First-principles data

InS [F-43m], at 1.5 GPa by LDA (remark: doubtful: it includes the strain energy of another functional's geometry) → H − H(I4/mmm) 393.3 meV/atom